Computed values

At the HSE06 fit to orders level, Na2Ni7O14 (No. 2) (transition: Néel) shows a mean-field Néel temperature T_N from HSE06 energy mapping of 12 K, a HSE06 Weiss constant from a fit to ordered spin states of -8 K, a magnon bandwidth W from a fit to HSE06 energies of magnetic configurations of 5 meV and a spin-wave speed c from a spin model fitted to HSE06 energies of magnetic orderings of 1.5 km s⁻¹.
At the HSE06 fit to orders level, Li2CrO3 (C2/c) (transition: Néel) shows a mean-field Néel temperature T_N from HSE06 energy mapping of 78 K, a HSE06 Weiss constant from a fit to ordered spin states of 65 K, a magnon bandwidth W from a fit to HSE06 energies of magnetic configurations of 39 meV and a spin-wave speed c from a spin model fitted to HSE06 energies of magnetic orderings of 2.2 km s⁻¹.
According to HSE06 fit to orders, melilite-type Ca2CoO7Si2 (transition: Néel) has a mean-field Néel temperature T_N from HSE06 energy mapping of 11 K, a HSE06 Weiss constant from a fit to ordered spin states of -11 K, a magnon bandwidth W from a fit to HSE06 energies of magnetic configurations of 2 meV and a spin-wave speed c from a spin model fitted to HSE06 energies of magnetic orderings of 1.1 km s⁻¹.
According to HSE06 fit to orders, orthorhombic CoLa2O4 (transition: Néel) has a mean-field Néel temperature T_N from HSE06 energy mapping of 279 K, a HSE06 Weiss constant from a fit to ordered spin states of -311 K, a magnon bandwidth W from a fit to HSE06 energies of magnetic configurations of 48 meV and a spin-wave speed c from a spin model fitted to HSE06 energies of magnetic orderings of 20.5 km s⁻¹.
At the HSE06 fit to orders level, 4H-barium manganese trioxide (transition: Néel) shows a mean-field Néel temperature T_N from HSE06 energy mapping of 235 K, a HSE06 Weiss constant from a fit to ordered spin states of -262 K, a magnon bandwidth W from a fit to HSE06 energies of magnetic configurations of 40 meV and a spin-wave speed c from a spin model fitted to HSE06 energies of magnetic orderings of 12.5 km s⁻¹.
At the HSE06 fit to orders level, MoO3Y (No. 62) (transition: Néel) shows a mean-field Néel temperature T_N from HSE06 energy mapping of 397 K, a HSE06 Weiss constant from a fit to ordered spin states of -430 K, a magnon bandwidth W from a fit to HSE06 energies of magnetic configurations of 69 meV and a spin-wave speed c from a spin model fitted to HSE06 energies of magnetic orderings of 27.2 km s⁻¹.
According to HSE06 fit to orders, gadolinium orthoaluminate perovskite (No. 62) (transition: Néel) has a mean-field Néel temperature T_N from HSE06 energy mapping of 6 K, a HSE06 Weiss constant from a fit to ordered spin states of -4 K, a magnon bandwidth W from a fit to HSE06 energies of magnetic configurations of 1 meV and a spin-wave speed c from a spin model fitted to HSE06 energies of magnetic orderings of 0.2 km s⁻¹. As measured, it has a Curie-Weiss temperature of -4.81 K.
At the HSE06 fit to orders level, chromic fluoride (No. 167) (transition: Néel) shows a mean-field Néel temperature T_N from HSE06 energy mapping of 35 K, a HSE06 Weiss constant from a fit to ordered spin states of -32 K, a magnon bandwidth W from a fit to HSE06 energies of magnetic configurations of 6 meV and a spin-wave speed c from a spin model fitted to HSE06 energies of magnetic orderings of 2.1 km s⁻¹. In experiments on CrF3 (R-3c), the Curie-Weiss temperature is -124 K.
At the HSE06 fit to orders level, IrMnO4 (No. 109) (transition: Néel) shows a mean-field Néel temperature T_N from HSE06 energy mapping of 281 K, a HSE06 Weiss constant from a fit to ordered spin states of -302 K, a magnon bandwidth W from a fit to HSE06 energies of magnetic configurations of 129 meV and a spin-wave speed c from a spin model fitted to HSE06 energies of magnetic orderings of 18.4 km s⁻¹.
At the HSE06 fit to orders level, Cr2O7Sr3 (No. 139) (transition: Néel) shows a mean-field Néel temperature T_N from HSE06 energy mapping of 173 K, a HSE06 Weiss constant from a fit to ordered spin states of -174 K, a magnon bandwidth W from a fit to HSE06 energies of magnetic configurations of 50 meV and a spin-wave speed c from a spin model fitted to HSE06 energies of magnetic orderings of 17.5 km s⁻¹.
At the HSE06 fit to orders level, Ag2Ba2F12V (No. 2) (transition: Néel) shows a mean-field Néel temperature T_N from HSE06 energy mapping of 57 K, a HSE06 Weiss constant from a fit to ordered spin states of -56 K, a magnon bandwidth W from a fit to HSE06 energies of magnetic configurations of 23 meV and a spin-wave speed c from a spin model fitted to HSE06 energies of magnetic orderings of 2.8 km s⁻¹.
According to HSE06 fit to orders, Mn2S4Si olivine (transition: Néel) has a mean-field Néel temperature T_N from HSE06 energy mapping of 152 K, a HSE06 Weiss constant from a fit to ordered spin states of -232 K, a magnon bandwidth W from a fit to HSE06 energies of magnetic configurations of 22 meV and a spin-wave speed c from a spin model fitted to HSE06 energies of magnetic orderings of 4.0 km s⁻¹.